DFT results

molybdenum disilicide in I4/mmm, cleavage fracture on a (001) plane decorated with Re_Mo substitutional defects, C11b structure, 2.44 Re per nm² or 1 per 4 primitive cells of the plane, charge-neutral cell, cleaved between atomic planes 1.33 Å apart, Si-terminated on both sides by r²SCAN (remark: not checked against measurements) => change in relaxed work of separation per Re atom (bulk-to-surface segregation energy, negative if embrittling) -0.15 eV, relative change in relaxed work of separation with respect to the pure crystal -1.2 %, relaxed work of separation W_sep (both surfaces combined) 4.87 J m-2